First-principles data

formula; space group; system; theory; remark; result
adsorbate-free Rh(111); -; "O atom (bonded to C, and to Rh of the surface; accepting an H bond from O) of intact adsorbed acetylacetone (enol), surface coverage 1.01 nm⁻²"; r²SCAN on r²SCAN+rVV10 geometries; -; "atoms-in-molecules (AIM) charge on O in the ground state -1.08 e; QTAIM charge of O in the presence of the core hole, including the hole's charge -0.72 e; screening electrons gained by the adsorbate with the core hole (Bader count, which overstates charge transfer) 0.73"
hexagonal carborundum; P63mc, hexagonal; one Tl atom replacing one Si atom at the (4,2)-type single Shockley SF on (0001), 6H polytype, Zhdanov symbol read towards the Si-terminated face, charge state q = -1; PBEsol on r²SCAN geometries; not checked against measurements; "dopant segregation energy at the site closest to the fault plane, taken from the side of the polar fault with the lower dopant energy, negative values meaning segregation is favored 0.012 eV; dopant segregation energy at the most favorable site near the fault, taken from the side of the polar fault with the lower dopant energy, negative values meaning segregation is favored -0.044 eV"
orthorhombic-phase Hf0.5Zr0.5O2 layer contacted on both sides by W(001), with oxygen added at 6.0 atoms nm⁻²; -; mean line of the regular O atoms 3 to 5.5 Å from the metal in the orthorhombic Hf0.5Zr0.5O2 in a stack; PBEsol on r²SCAN geometries; "one small model of the interface; the stack has a lower, rebuilt form"; RMS deviation of per-atom initial-state O 1s shifts from their mean 0.27 eV
the aqueous cleavage of the Si-O bond of Si(OH)3-OSi(OH)3 (a cluster model of SiO2) by water (helped by H3PO4); -; 3 further explicit waters, etchant at 1 mol/L, associative path; ωB97M-V/SMD//B3LYP-D4; this method missed its lab check; "electronic energy ΔE of the prereaction complex referenced to the free reactants -76.5 kJ mol⁻¹; electronic energy change from the separated reactants to the first transition state (forming the Si-O bond) -21.6 kJ mol⁻¹; electronic energy change from the separated reactants to the first intermediate (adduct) -26.1 kJ mol⁻¹; electronic energy of the second saddle point (H transfer) relative to the separated-reactant asymptote 10.5 kJ mol⁻¹; electronic energy of the third transition state relative to the separated reactants (Si-O breaks and 2 H transfers) 20.5 kJ/mol; electronic energy change from the isolated reactants to the product complex -61.7 kJ mol⁻¹"
a free-standing (111) film of 5 cation layers cut from non-polar orthorhombic (Pbcn) HfO2; -; indexed on a 4.9 × 5.7 × 5.2 Å cell, at -3% biaxial strain, bare; r²SCAN+rVV10; "not checked against measurements; the film left that phase as it relaxed, and what it became depends on the search"; "avg. cation Bader charge, cation layer no. 1 from surface, avg. of both faces 2.63 e; avg. cation Bader charge, cation layer no. 2 from surface, avg. of both faces 2.66 e; avg. cation Bader charge, cation layer no. 3 from surface, avg. of both faces 2.66 e"
H3O⁺-promoted Si–O hydrolysis of the PSG cluster model SiF3-OPO(OH)2 in water; -; extra explicit waters: 3, etchant: 1 M, mechanism: associative; r²SCAN-D4/SMD//B3LYP-D4; "this method missed its lab check; in ωB97M-V/SMD it lies below a neighboring minimum, so is no barrier from that side; probably too high, as the hydronium must stay beside the bond"; free energy at 25 °C of the second activated complex (2 hydrogen transfers) relative to the sum of the individual reactant free energies -0.2 kJ mol⁻¹
hexagonal Ti2AlC; P63/mmc, hexagonal; O bound to the Al vacancy, O coordinated by 3 Ti; RPBE on rescaled r²SCAN geometries; not checked against measurements; "vacancy trapping energy of interstitial oxygen neglecting zero-point energy (positive when trapping is favorable) 0.58 eV; vacancy trap binding energy for the oxygen interstitial (attraction positive, r2SCAN ZPVE included) 0.58 eV"
low-density a-InGaZnO4 model with ρ = 5.24 g·cm⁻³; -; "In atom (with a share of the trapped electrons; neighbours O at 2.07, 2.11 and 2.12 Å; nearest metal In at 2.77 Å; 1.46 Å from the defect) at an O vacancy (charge 0; the missing O was bonded to 3 In and 1 Zn; nearest metals In at 1.5 Å, In at 2.0 Å, Zn at 2.8 Å, In at 2.8 Å and In at 3.3 Å)"; HSE06 ΔSCF on r²SCAN geometries; "not checked against measurements; a learned potential made the glass"; In 3d binding energy relative to the average for indium in the defect-free film -0.19 eV
*SiF(CH3)2 → *Si(CH3)2 + *F over Ru(0001); -; -; harmonic transition-state theory on r²SCAN+rVV10//rev-vdW-DF2; the same calculation in rev-vdW-DF2 missed its lab check on barriers; "lg(k_fwd/s⁻¹) at 200 °C 3.6; lg(k_fwd/s⁻¹) at 300 °C 5.3; lg(k_fwd/s⁻¹) at 400 °C 6.4; log10 of the reverse rate constant in s⁻¹ at 300 °C, per site at unit coverages 9.8"
reactant-side complex (gas-phase silylation, CuI + Si2H6 → Cu(SiH3) + SiH3I); -; 2S+1 = 1; PBE0-D3(BJ)//ωB97X-D3(BJ); not checked against measurements; ΔH_298 with respect to the isolated reactants -99.9 kJ mol⁻¹
otherwise Cl-covered Si(001)-2×1; -; reaction PH2C(CH3)3(g) → PHC(CH3)3* + H* (dissociative adsorption) at the two atoms of one dimer (bare Si and bare Si), 2.36 nm² cell; rev-vdW-DF2//r²SCAN+rVV10; r2SCAN+rVV10 missed its lab check on barriers; "activation energy from the adsorbed state 0.90 eV; energy of the transition state above the separated reactants -1.02 eV; reverse barrier 1.13 eV"
TiO2 in the rutile structure with Al on 2 of the Ti sites and 1 O site left vacant in 16 formula units; -; lowest arrangement found, (110) film strained 50% of the way to the lattice of IrO2, space group Cm, the ideal rutile cell's axes a ≤ b, single domain at 0 K and fixed strain; LDA; "the same calculation in r2SCAN+rVV10 missed its lab check; the rutile cell can't hold a distortion that may lower it; for one orientation of the dopants; the cell is polar, so this may be a frozen ferroelectric's response; undoped rutile TiO2 comes out much too soft"; "out-of-plane dielectric constant between fields of ±1 MV/cm 65.9; out-of-plane induced polarization at 1 MV/cm (stiffer sense) 5.63 μC/cm2; out-of-plane energy storage density at 1 MV/cm (stiffer polarity) 2.79 J/cm³"
monoclinic P21/c Hf0.75Zr0.25O2 with 3.12% cation-site Sr doping and 1.56% of O sites vacant for charge compensation; -; fully relaxed Hf23Zr8SrO63 supercell, one special quasi-random structure; r²SCAN+rVV10; -; "direction-averaged clamped-strain static permittivity 18.0; smallest eigenvalue of the static εr tensor at zero strain change 15.0; middle eigenvalue of the static dielectric tensor at fixed strain 18.9; largest principal static dielectric constant at fixed strain 20.2"
regular network O atom close to the interface of amorphous HfO2 on amorphous In2O3; -; 5.5 Å into the amorphous HfO2 from interface 2, total charge +1, reaction: O-H → H on another O, sought towards the channel's middle; r²SCAN; "one path at one site in one model; the reactants have a lower arrangement; only H's modes are counted; not checked against measurements"; "zero-point energy correction to the forward activation energy, with hydrogen -0.135 eV; ZPE correction to the forward barrier (D) -0.096 eV; ΔZPE of the reverse barrier with hydrogen -0.134 eV; zero-point vibrational energy correction to the reverse activation barrier, deuterium isotope -0.095 eV; ΔZPE of reaction for H -0.001 eV; ZPE correction to the reaction energy (D) -0.001 eV"
TiO2 (amorphous); -; one Ne atom, at rest in the lowest-energy site of one cell, centered 2.43 Å from the nearest atom of the pristine glass, shortest contact Ne–O 2.56 Å; r²SCAN+rVV10; a learned potential made the glass; "highest harmonic frequency of the guest (host atoms fixed) 210 1/cm; 2nd highest harmonic eigenfrequency of the guest with the glass immobilised 190 1/cm; 3rd highest harmonic frequency of the guest (host atoms fixed) 130 1/cm"
gas-phase reaction Cu(nacnac) → Cu + nacnac; -; nacnac: N,N'-dimethyl-2,4-pentanediiminato; a collision-limit estimate on ωB97M(2)//PBE0-D3(BJ); not checked against measurements; "log10 of an upper bound on the high-pressure rate constant in s⁻¹ at 200 °C -23.8; log10 of an upper bound on the high-pressure rate constant in s⁻¹ at 300 °C -16.5; log10 of an upper bound on the high-pressure rate constant in s⁻¹ at 400 °C -11.4"